At the GFN1-xTB (tight binding) level, C1 Ge3 Si3 Sn1 in P3m1 shows a bulk modulus of 85 GPa.